Computed values

1. AlC₂Nb₂W (space group #186), neutral Al on the W site (AlW), periodic cell with 48 atoms: r2SCAN average outward displacement of the defect's nearest neighbors -0.004 Å, maximum atomic displacement in the host lattice 0.027 Å